DFT results

We ran RPBE//rev-vdW-DF2 on the reaction Al(CH3CH(CH2)CH3)3* + TiCl4* → Al(CH3CH(CH2)CH3)3Cl* + TiCl3* on Al-terminated Al3Ti(110) (remark: this method puts whole depositions too far uphill) and found that its ΔE_r (each adsorbed species calculated separately) is -0.07 eV.
We ran optB88-vdW//rev-vdW-DF2 on the reaction Al(CH3)3Cl* + Rh(CO)2* → Al(CH3)2Cl* + Rh(CH3)(CO)2* on Rh(211) (remark: this method puts whole depositions too far uphill; a pose with a barely broken bond is lower) and found that its ΔE_r (each adsorbed species calculated separately) is -1.30 eV.
When the etch step (*O)3Si(CH3) + HCl(g) → (*O)2SiCl(CH3) + *OH (HCl breaking the Si-O back bond) on a-SiO2 with Si-CH3 species at an areal density of 4.1 nm⁻² (scission of the 1.62 Å bond at the Si with starting bonds Si-O 1.62, 1.64, 1.67 Å and Si-C 1.85 Å, in-plane cell area 1.45 nm²) is calculated with HSE06-D3(BJ)//r²SCAN+rVV10 with a ωB97M-V cluster correction (remark: not checked against measurements; may include the release of crowding strain; one patch of a glass that a learned potential made; one site of one small amorphous model), the product energy relative to the separated reactants is 0.64 eV.
When the ligand transfer F* + AlCl(CH3)2 → Cl* + AlF(CH3)2, which hands Cl to a top Al atom (originally bonded to 3 O and 3 F; already with 2 Cl in place of as many F) on surface-fluorinated α-Al2O3(0001), 15.3 F nm⁻² (1.37 nm² supercell) is calculated with HSE06-D3(BJ)//r²SCAN+rVV10 (remark: not checked against measurements; a state may be metastable), the reaction energy from the separated reactants to the separated products, in the surface's lowest form found is 1.05 eV.
When the etch step *MoOCl + *Cl → MoOCl2(g) (the Mo is an adatom, and takes Cl from the terrace) on Mo(110) with a terrace Cl coverage of 3.6 nm⁻² (1.12 nm² supercell) is calculated with RPBE//r²SCAN+rVV10 (remark: not checked against measurements), the reaction energy to the adsorbed product in its lowest form found is 0.33 eV.
When Ti(NH)I3* → TiNI3* + H* on N/Ti-terminated TiN(100) is calculated with r²SCAN+rVV10//rev-vdW-DF2 (remark: this method puts whole depositions too far uphill), the ΔE_r (each adsorbed species calculated separately) is 0.85 eV.
We ran RPBE//rev-vdW-DF2 on the reaction SiHCH3* → CH3* + SiH* on Ni/Si-terminated NiSi(111) (remark: not checked against measurements) and found that its ΔE_r (each adsorbed species calculated separately) is -0.82 eV.
When the etch step Cl2(g) → 2 Cl (each on 3 Ru) (Cl2 breaking its Cl-Cl bond) on bare ruthenium (0001) facet (1.01 nm² supercell) is calculated with r²SCAN+rVV10 (remark: not checked against measurements), the reaction energy relative to the separated reactants is -5.68 eV.
When the dissociation of adsorbed HCOO into adsorbed HCO and O on Cu(111) is calculated with rev-vdW-DF2 (remark: not checked against measurements), the ΔE_r (each adsorbed species calculated separately) is 1.80 eV.
We ran rev-vdW-DF2//r²SCAN+rVV10 on the etch step (*N)SiF3 + HF(g) + H2O(g) → *NH + H2O(g) + SiF4(g) (HF breaking the last Si-N back bond, with H2O as the proton's relay; once the site has reacted with 2 HF; the site also has a dative bond to *NH2) on amorphous Si3N4 surface terminated with 4.3 NH2 and 4.3 NH per nm² (reacting Si initially bonded to three F (1.61, 1.61, 1.63 Å) and two N (1.72, 2.15 Å), breaking the 1.72 Å bond, cell area 1.16 nm²) (remark: not checked against measurements; its edge-sharing tetrahedra may be unusually reactive; one patch of a glass that a learned potential made; one site of one small amorphous model; the surface is metastable, as it has a lower form) and found that its E_rxn (non-interacting products minus non-interacting reactants) is -0.45 eV, its ΔE (separated reactants → adsorbed products) is -1.75 eV and its E_des (both gaseous products together) is 1.30 eV.
When the reaction Si-H + HBr → Si-Br + H2 of one molecule with one Si-H bond in amorphous Si44N62H26 (a model of SiN:H at 20 at.% H concentration) (at one 1.48 Å bond selected for a low transition-state energy, attacked Si coordinated by H (1.48 Å) and three N (1.74, 1.75 and 1.78 Å), leaving H by 1 Si) is calculated with rev-vdW-DF2 on r²SCAN+rVV10 geometries (remark: the same calculation in r2SCAN+rVV10 missed its lab check on reaction energies; the glass is a bond-switching model), the ΔE_r (free gas + empty glass → reacted glass + free gaseous byproduct, < 0 if favorable) is -0.83 eV.
We ran optB88-vdW//r²SCAN+rVV10 on the reaction [S]* + MoF6 → F* + [S]MoF5* at a full inhibitor layer of butanethiol (bound by BuSH → C4H9* + S* + ½ H2; 2.7 per nm²) on clean (110) surface of tungsten (surface cell area 1.48 nm²) (remark: not checked against measurements) and found that its energy of the adsorbed products relative to the separated reactants is -1.52 eV and its reaction energy to the fully separated products, referenced to the separated reactants is 3.81 eV.
We ran RPBE//rev-vdW-DF2 on the transformation of surface-bound Mo(NH)Cl into surface-bound Mo(HCl)N on the Mo/N-terminated (001) facet of β-phase Mo2N (remark: this method puts whole depositions too far uphill) and found that its ΔE_r (each adsorbed species calculated separately) is 2.29 eV.
When the reaction Si2Cl6* → 2 SiCl3* on Ni-terminated δ-Ni2Si(100) (axes b < a < c) is calculated with rev-vdW-DF2 (remark: not checked against measurements), the ΔE_r (each adsorbed species calculated separately) is -2.08 eV.
When the reaction Al(CH3CH(CH2)CH3)3I* + TiI3* → Al(CH3CH(CH2)CH3)2I* + Ti(CH3CH(CH2)CH3)I3* on Al-terminated γ-TiAl(110) is calculated with optB88-vdW//rev-vdW-DF2 (remark: this method puts whole depositions too far uphill), the ΔE_r (each adsorbed species calculated separately) is -0.18 eV.
When the etch step (*Si)GeHCl2 → *SiCl + GeHCl(g) (GeHCl leaving) on H-terminated Si(111) with one H per top-layer Si atom (1.15 nm² supercell) is calculated with RPBE//r²SCAN+rVV10 (remark: r2SCAN+rVV10 missed its lab check on desorption), the net reaction energy after product desorption is 0.68 eV and the energy change on desorption of the gaseous product is -0.13 eV.
We ran HSE06-D3(BJ)//r²SCAN+rVV10 on the reaction O-[C6H11]* + MoO2Cl2 → O-MoOCl2(O[C6H11])* at a full inhibitor layer of 3-hexyne (bound by hexyne + H* → C6H11*; 2.5 per nm²) on amorphous HfO2 film surface with an areal OH density of 6.7/nm² (surface cell area 1.19 nm²) (remark: not checked against measurements; one patch of a glass that a learned potential made) and found that its energy of the adsorbed products relative to the separated reactants is -1.27 eV.
We ran RPBE//r²SCAN+rVV10 on the etch step *OH + *OH → *O + H2O(g) (H2O forming from OH and a neighbouring OH; once the site has reacted with 2 HF) on bare anatase TiO2(101) (1.16 nm² cell) (remark: not checked against measurements; the initial surface may have a lower form) and found that its net reaction energy after product desorption is 0.42 eV and its reaction energy with the products still adsorbed is 0.31 eV.
We ran RPBE//rev-vdW-DF2 on the reaction PH* → H* + P* on Al/Co-terminated CoAl(110) (remark: not checked against measurements) and found that its ΔE_r (each adsorbed species calculated separately) is -0.67 eV.
When the reaction SiCl2SiCl3* → SiCl3* + SiCl2* on Si-terminated C54-TiSi2(111) precovered with 8.8 Si per nm² (1.36 nm² cell) is calculated with rev-vdW-DF2 (remark: not checked against measurements), the ΔE_r (each adsorbed species calculated separately) is -0.26 eV.
When CH3NH2* → CH2NH2* + H* on the Si-terminated CoSi2(111) surface is calculated with rev-vdW-DF2 (remark: not checked against measurements), the ΔE_r (each adsorbed species calculated separately) is 0.56 eV.
When the reaction Si-H + H2O → Si-OH + H2 of one molecule with one Si-H bond in hydrogenated amorphous silicon carbide (SiC:H) with 42% H (modelled as Si40C44H60) (at one 1.48 Å bond picked as typical, with the attacked Si bonded to H at 1.48, C at 1.85, C at 1.87 and C at 1.89 Å, and the leaving H to 1 Si) is calculated with rev-vdW-DF2 on r²SCAN+rVV10 geometries (remark: the same calculation in r2SCAN+rVV10 missed its lab check on reaction energies; the glass is a bond-switching model), the ΔE_r (free gas + empty glass → reacted glass + free gaseous byproduct, < 0 if favorable) is -0.79 eV.
We ran optB88-vdW//rev-vdW-DF2 on Nb(CH3)3Cl2* + SiI3* → Nb(CH3)3Cl* + SiClI3* on NbSi2(10-12) (Si termination) (remark: this method puts whole depositions too far uphill) and found that its ΔE_r (each adsorbed species calculated separately) is 0.89 eV.
We ran PBE0-D3(BJ) on r²SCAN+rVV10 geometries on the reaction As-Se + H2O → As-OH + H-Se of one molecule with one As-Se bond in As2Se3 glass (single site chosen for a low-energy TS and product: bond length 2.4 Å, As under attack bound to 3 Se, departing Se bound to 2 As with a bond angle of 86°) (remark: the same calculation in r2SCAN+rVV10 missed its lab check on reaction energies; a learned potential made the glass; the molecule falls apart with next to no barrier) and found that its reaction energy ΔE referenced to the isolated molecule and the bare glass, negative if favorable is 0.34 eV.